First-principles data

Q: What does harmonic transition-state theory on rev-vdW-DF2 give for the reaction Ru(cyclo[CH2CHCHCHCHCH])(cymene)* → Ru(cymene)* + cyclo[CH2CHCHCHCHCH]* on Ru(0001) (cymene: p-cymene) (remark: this method missed its lab check on barriers; an adsorbate's ring lies on the surface, and has nearly left its metal; the barrier may be far too high, as the path may not begin at the reactant's lowest pose; no saddle, as the path falls straight to the products)?
A: The lg(k_fwd/s⁻¹) at 200 °C is 1.7, the lg(k_fwd/s⁻¹) at 300 °C is 3.8 and the lg(k_fwd/s⁻¹) at 400 °C is 5.2.

Q: What does harmonic transition-state theory on RPBE//rev-vdW-DF2 give for the reaction Mo(C6H6)2* + O* → Mo(C6H6)* + cyclo[CH(O)CHCHCHCHCH]* on Mo(110) precovered with 4.6 O per nm² (1.75 nm² cell) (remark: the path may rise further; only an estimate, as no saddle converged; may be too fast, as any rise to the separated fragments isn't counted)?
A: The log10 of the forward rate constant in s⁻¹ at 200 °C, per site at unit coverages is -2.2, the log10 of the forward rate constant in s⁻¹ at 300 °C, per site at unit coverages is 0.3 and the log10 of the forward rate constant in s⁻¹ at 400 °C, per site at unit coverages is 2.0.

Task: estimate the harmonic transition-state theory on optB88-vdW//rev-vdW-DF2 result for the reaction Rh(EtCp)(cod)* → Rh(cyclo[C(CHCH3)CHCHCHCH])(cod)* + H* on Rh(211) precovered with 11.2 H per nm² (1.78 nm² cell, cod: 1,5-cyclooctadiene) (remark: the same calculation in rev-vdW-DF2 missed its lab check on clean surfaces' barriers; an adsorbate's ring lies on the surface, and has nearly left its metal; may be too fast, as any rise to the separated fragments isn't counted).
Answer: lg(k_fwd/s⁻¹) at 200 °C 6.1, lg(k_fwd/s⁻¹) at 300 °C 7.3 and lg(k_fwd/s⁻¹) at 400 °C 8.1

Q: What does harmonic transition-state theory on optB88-vdW//rev-vdW-DF2 give for the reaction Ir(C2H4)2(acac)* → Ir(C2H4)(acac)* + C2H4* on Ir(100) (acac: acetylacetonate) (remark: the same calculation in rev-vdW-DF2 missed its lab check on barriers; it probably has a faster way to split)?
A: The lg(k_fwd/s⁻¹) at 200 °C is 11.8, the lg(k_fwd/s⁻¹) at 300 °C is 12.1, the lg(k_fwd/s⁻¹) at 400 °C is 12.3, the log10(k_rev/s⁻¹) at 300 °C, per site at unit coverages is 0.9 and the log10 γ at 300 °C, γ = reaction probability per gas-surface collision is 0.0.